Simulation summary

When monoclinic Cl3 I1 Pt1 (C2/m) is calculated with rVV10, the shortest Cl–X distance (X in the first shell) is 2.372 Å and the longest Cl–neighbour distance in the first coordination sphere is 2.471 Å.
We ran HSE06+D3 on monoclinic gallium chloride GaCl (C2/m) and found that its shortest Cl–X distance (X in the first shell) is 2.406 Å and its longest Cl–neighbour distance in the first coordination sphere is 2.408 Å.